When a slab model of the (110) surface of HfTiMoNi (film thickness ~9 Å) is calculated with r2SCAN meta-GGA, the work function Φ is 4.37 eV.
When the (100) surface of HfMoGe (Pnma) (10.4 Å film) is calculated with r²SCAN+SOC, the work function Φ is 3.26 eV.
When SrZn$_{2}$InGa(0 1 0) surface (Imm2, No. 44) (thickness t = 8.7 Å) is calculated with BLYP, the work function Φ is 2.81 eV.
When Sc$_{5}$Co(1 0 0) surface (C2/m, No. 12) (thickness t = 15.2 Å) is calculated with HSE06 hybrid DFT, the work function Φ is 3.17 eV.